Computed values

Within r²SCAN, Ti₅TaCo₆ (Immm, orthorhombic) is found to have a spin-wave stiffness of 783 meV Å² and an exchange stiffness constant A_ex of 12 pJ/m.